DFT results

Au$_{4}$PdY (#216) by PET-MAD-S 1.6 (machine-learned potential) -> bulk modulus B 132 GPa
In$_{2}$NiZr$_{6}$ (#189) by SevenNet-l3i5 (machine-learned potential) -> bulk modulus B 94 GPa
Al$_{5}$AsP$_{4}$ (#119) by GFN1-xTB (tight binding) -> bulk modulus B 69 GPa
AuNi$_{3}$Sr$_{2}$Zn$_{4}$ (#38) by MACE-MPA-0 (machine-learned potential) -> bulk modulus B 65 GPa
Pt$_{6}$TaW (#187) by PBEsol -> bulk modulus B 302 GPa
Ga$_{2}$In$_{2}$PSb$_{3}$ (#156) by PET-MAD-S 1.6 (machine-learned potential) -> bulk modulus B 48 GPa
Hg$_{3}$Se$_{3}$TeZn (#160) by optPBE-vdW -> bulk modulus B 40 GPa
AsCaCdNa (#216) by PET-OMAD-S (machine-learned potential) -> bulk modulus B 36 GPa
Ge$_{4}$Mn$_{3}$Ti$_{5}$ (#12) by PBEsol -> bulk modulus B 151 GPa
Al$_{4}$RhRu$_{3}$ (#65) by PET-OMat-S (machine-learned potential) -> bulk modulus B 194 GPa
BiIn$_{2}$O$_{6}$Sb (#146) by LDA -> bulk modulus B 92 GPa
HfPdPtZn (#119) by PBEsol -> bulk modulus B 188 GPa
SeSr$_{4}$Te$_{3}$ (#65) by PBEsol -> bulk modulus B 38 GPa
PbSSe$_{2}$TeZn$_{3}$ (#6) by PBEsol -> bulk modulus B 45 GPa
CuRh (#38) by SevenNet-l3i5 (machine-learned potential) -> bulk modulus B 187 GPa
SeTeZn$_{2}$ (#8) by r²SCAN -> bulk modulus B 24 GPa
Zr2Sn (I4/mmm) by MACE-MPA-0 (machine-learned potential) -> bulk modulus B 114 GPa
CdORb$_{2}$Se$_{2}$Zn (#8) by PBEsol -> bulk modulus B 28 GPa
CsBeP (P63/mmc) by PET-OMAD-S (machine-learned potential) -> bulk modulus B 40 GPa
Al$_{3}$C$_{2}$GaLa$_{2}$Mn$_{4}$ (#107) by PBEsol -> bulk modulus B 140 GPa
Au$_{5}$Sr (#216) by PET-MAD-S 1.6 (machine-learned potential) -> bulk modulus B 100 GPa
LaZr$_{3}$ (#65) by r²SCAN -> bulk modulus B 67 GPa
Cl$_{2}$HgO$_{2}$PbSn (#8) by PBEsol -> bulk modulus B 29 GPa
I$_{3}$Mg$_{3}$P (#6) by vdW-DF2 -> bulk modulus B 20 GPa